DFT results

When an O atom (bonded to 1 Al at 1.77 Å and 2 In at 2.07 to 2.10 Å; 0.3 Å into the InP from the interface) in a stack of Al₂O₃ on InP(001) (In-term.) is calculated with PBEsol ΔSCF on HSE06 geometries (remark: atoms' shifts narrowly missed their lab check; one small model of the interface; includes this model's interface dipole), the oxygen 1s binding energy minus its average over the interior of the amorphous Al₂O₃ layer is -1.22 eV, the initial-state contribution to the O 1s core-level shift relative to the mean line inside the amorphous Al₂O₃ is -0.13 eV and the final-state term of ΔEB(O 1s) relative to the mean line inside the a-Al₂O₃ is -1.09 eV.
When cleavage of fluorine from surface-bound SiClF₃, with SiClF₂ and F both staying adsorbed, on CoSi₂(111) terminated by silicon is calculated with rev-vdW-DF2 (remark: not checked against measurements), the energy change of the surface reaction, each species adsorbed on its own is -0.48 eV.